TaNbRuPt in Pmmm; r2SCAN meta-GGA; absorption cross section per unit volume of a small sphere in water from 400 to 700 nm 9.9 μm²/μm³; absorption cross section per unit volume of a small sphere in water from 700 to 1350 nm 5.8 μm²/μm³
Cu3Zn in Pm-3m; r2SCAN meta-GGA (remark: metallic, and in good metals electrons carry most of the heat); Pugh's ratio B/G 2.96; compressional wave velocity 4.92 km s⁻¹; v_t 2.38 km s⁻¹; average sound velocity 2.67 km s⁻¹; Debye temp. 348 K; κ_min 1.0 W/m·K
C4H14N3O12S2Tb in P-1; r²SCAN+rVV10; C 2p PDOS per atom integrated over occupied states 3.4; occupied C 2p band center relative to the valence band maximum -4.72 eV; O 2p PDOS per atom integrated over occupied states 4.6; occupied O 2p band center relative to the valence band maximum -3.50 eV; S 3p PDOS per atom integrated over occupied states 2.7; occupied S 3p band center relative to the valence band maximum -4.21 eV
Ca2PtSn3 in Cm, #8; r2SCAN meta-GGA; unscreened Drude ħω_p 3.11 eV; lowest unscreened intraband plasma energy over electric-field directions 2.61 eV; lowest plasmon frequency 12.84 eV; solar absorptance of an opaque sample 44 %; visible light transmission (VLT) through a 10 nm film 21 %; hyperbolic bandwidth 0.00 eV
Ca13Sc6F43 in R3, #146; r2SCAN meta-GGA; calculated bandgap energy 0.19 eV
NiCu4 in I4/mmm, #139; r2SCAN meta-GGA; net spin moment 0.01 μ_B/atom
IrBrCl2 in C2/m, #12; r²SCAN+rVV10; average atomic basin volume of iridium from Bader analysis 15.3 Å³; average atomic basin volume of bromine from Bader analysis 29.1 Å³; average atomic basin volume of chlorine from Bader analysis 24.6 Å³
Co2CrAl in Fm-3m; r2SCAN meta-GGA; Co 3d PDOS per atom integrated over occupied states 7.9; centroid of the occupied Co 3d PDOS (E_F = 0) -1.87 eV; Cr 3d PDOS per atom integrated over occupied states 5.2; centroid of the occupied Cr 3d PDOS (E_F = 0) -1.93 eV; Al 3p PDOS per atom integrated over occupied states 2.5; centroid of the occupied Al 3p PDOS (E_F = 0) -3.50 eV